DFT results

RhO(OH) (Pmn21) was studied in optB86b-vdW, where its magnetic moment per atom equals 0.00 Bohr magnetons per atom.